NaLi2H3 (P-3m1), -2% uniaxial strain along [11-20] by DFT (PBEsol) → static dielectric constant κ 12.2
silica (SiO₂) (Pnma, #62), P = 8 GPa by PBE+D3(BJ) → calculated band gap Eg 5.96 eV; vs experiment: SiO2 (amorphous, fused silica) at ambient pressure: band gap 8.9 eV
Nb₂TiRuO₈ (P2/m, #10) by SevenNet-l3i5 (machine-learned potential) → bulk modulus K 216 GPa
InBAlN3 (P21) by DFT (PBEsol) → d_min(B–first shell) 1.584 Å, maximum first-shell bond length around boron 1.654 Å
ZnCdPbO₃ (P4mm, #99), constrained to the ZnCdSnO₃ lattice by rev-vdW-DF2 → density of states N(E) averaged over approximately EF ± 0.4 eV 0.085 states/eV per atom
Hf₈O₁₃ (R-3, #148) by DFT (PBE) → polycrystalline shear modulus in the Voigt-Reuss-Hill approximation 65.66 GPa, E_Hill 172.6 GPa, elastic modulus C11 241.4 GPa, elastic modulus C12 113.2 GPa, elastic modulus C13 118.1 GPa
ordered Mg₀.₅Cd₀.₅S (P4/mmm, #123) by DFT (PBEsol) → minimum optical phonon frequency ω_min at the Γ point (imaginary modes negative) 77.40 cm⁻¹
V₂SbAsS₆ (Cm, #8) by DFT-LDA (remark: doubtful: it includes the strain energy of another functional's geometry) → ΔEf -0.49 eV atom⁻¹
Mg₂Co₃Ni₃C₂ (P4mm, #99) by DFT-LDA → cell volume per atom 10.3 Å^3/atom
wolframite-type manganese tungstate, +4.5% (100) biaxial strain by r2SCAN+rVV10 (remark: doubtful) → CBM effective mass 2.40 m_e
ordered Sn₀.₂₅Si₀.₇₅O₂ (C2/m, #12) by DFT (PBEsol) → cell volume per atom 8.8 Å^3/atom
Ga4TeSe3 (P3m1), +2.25% shear strain between [1-100] and [0001] by PBE+D3(BJ) → CBM effective mass 0.09 m_e
Mg₂MoN₂Cl (P-6m2, #187) by DFT (PBEsol) → lattice parameter a 3.061 Å, lattice constant c 9.637 Å, density 4.418 g cm⁻³, avg. NN distance rNN 2.168 Å
CuBiO₂ (P4mm, #99) by DFT (PBE) → bulk modulus K 47 GPa
MoSeTe, sheet, +1.5% biaxial strain in its plane by AM05 (remark: doubtful) → EA 4.79 eV
ordered Zr₀.₅Ti₀.₅N (P-6m2, #187) by PET-OMat-S (machine-learned potential) → ΔEf -1.66 eV atom⁻¹
CaPbHf2O6 (P4/mmm) by SCAN (remark: doubtful) → directionally averaged hole effective mass (harmonic mean) 1.803 m_e
Ge₃SSe₂ (Immm, #71) by DFT (PBEsol) → density 5.474 g cm⁻³, avg. NN distance rNN 2.715 Å, lattice parameter a 3.876 Å, cell length b 5.490 Å, lattice constant c 11.63 Å, ⟨d⟩ from the Ge site to its 6 NNs 2.743 Å
B3 zinc oxide, +3% equibiaxial strain in (111), other strain components zero by DFT-LDA → directionally averaged hole effective mass (harmonic mean) 0.336 m_e, strain energy 22.10 meV per atom, average in-plane stress (tensile positive) 9.658 GPa; vs experiment: unstrained ZnO (wurtzite, P63mc): hole mass 0.59 m_e (single value)
FeAlO₃ (R-3, #148) by DFT (PBEsol) → magnetic moment per atom 0.00 μ_B/atom; vs experiment: FeAlO3 (orthorhombic, Pna21): saturation moment per atom 0.08 μB (powder, approximate, spontaneous magnetization per Fe)
AlB₃N₃P (P3m1, #156), P = 1 GPa by PBE+D3(BJ) → volumetric change -0.605 %
Rb₂MnVF₈ (P2/c, #13) by PBE+U → cell volume per atom 16.3 Å^3/atom
Sb₃InS₃Se₃ (R3m, #160) by DFT-LDA → ΔEf -0.34 eV atom⁻¹
Fe₂Cu₅Al (Pbam, #55) by DFT (PBE) → ΔEf 0.04 eV atom⁻¹